HSE06 at r²SCAN's lattice predicts that a magnesium substitutional on zinc in zincite (zinc(II) oxide) (0 charge state, C_3v configuration) has a mean distance from Mg to 4 O neighbours (for the defect's Mg) of 1.957 Å.
LAK gives Au₂PbP₂ (space group Cmcm, No. 63) (at the r2SCAN equilibrium geometry, lattice constants ordered a < c < b) a product ρλ of resistivity and mean free path (constant mean free path, along a) of 12.8 ×10⁻¹⁶ Ω m², a product ρλ of resistivity and mean free path (constant mean free path, along b) of 19.0 ×10⁻¹⁶ Ω m², a product ρλ of resistivity and mean free path (constant mean free path, along c) of 16.6 ×10⁻¹⁶ Ω m² and a product ρλ of resistivity and mean free path (constant mean free path, from the conductivity's mean over directions) of 15.7 ×10⁻¹⁶ Ω m².